Calculated properties

Within r2SCAN+rVV10//PBE0-D3(BJ), the gas-phase reaction HCOOH → CO2 + H2 (remark: not checked against measurements) is found to have a reaction enthalpy at 298 K of -17.9 kJ/mol.
Within ωB97M-V//PBE0-D3(BJ), the gas-phase reaction Ir(C5Me5)(CO)2 + NH3 → Ir(NH2)(CO)2 + C5Me5H (remark: not checked against measurements) is found to have a reaction enthalpy at 298 K of 174.5 kJ/mol, a Gibbs energy of reaction at 298 K and 1 bar of 164 kJ/mol, a Gibbs energy of reaction at 500 K and 1 bar of 155 kJ/mol and a Gibbs energy of reaction at 700 K and 1 bar of 147 kJ/mol.
Within PBE0-D3(BJ), the gas-phase reaction RuOF2 → RuOF + F (remark: not checked against measurements; a ground state's spin is unsure) is found to have a reaction enthalpy at 298 K of 409.0 kJ/mol and a reaction entropy at 298 K and 1 bar of 134 J/(mol K).
the gas-phase reaction CH3NHCCH → CH3NCCH + H was studied in rev-vdW-DF2//PBE0-D3(BJ) (remark: not checked against measurements), where its reaction enthalpy at 298 K equals 329.7 kJ/mol.